First-principles data

r²SCAN+rVV10 predicts that C15H12N4O2 (space group P-1) has an E above hull of 215 meV/atom, an E_coh of 5.22 eV atom⁻¹ and a density of 1.45 g/cm³.
DFT (r2SCAN) gives monoclinic Ca2ScHfP4 (space group P2/m, No. 10) an electronic density of states at the Fermi level N(EF) of 0.29 per eV per atom.